compound	space group	method	volume [Å³/atom]
Ti<sub>2</sub>NiO<sub>5</sub>	Cmcm	r²SCAN	11.2
SrC<sub>6</sub>Br	P-6m2	r²SCAN	15.3
Rb3Ag	P-3	r²SCAN	73.0
VLi<sub>2</sub>O<sub>3</sub>	C2/m	r2SCAN+U	8.5
Mg3VS4	P4/mmm	r2SCAN+rVV10	17.1
Bi<sub>7</sub>Te<sub>10</sub>I	P3m1	r2SCAN+rVV10	35.6
BiTlO<sub>2</sub>	P2/c	rev-vdW-DF2	20.8
Pd4Zn2As	P4/mmm	r²SCAN	15.2
In<sub>2</sub>Be<sub>2</sub>Si<sub>2</sub>O<sub>7</sub>	Pc	r²SCAN	14.8
Ti<sub>3</sub>ScS<sub>4</sub>	P-6m2	r²SCAN	15.6
TcSrO<sub>3</sub>	I4/mcm	r²SCAN	12.4
K4TeO5	P-1	r²SCAN	16.7